* InSb₂GaAlAs₅ (Cm): LDA (remark: doubtful: the cell and its end members may not have kept one structure) energy of mixing ΔE_mix (reference states: In₃GaAlAs₅ and Sb₃GaAlAs₅, both in space group Cm) 105.8 meV atom⁻¹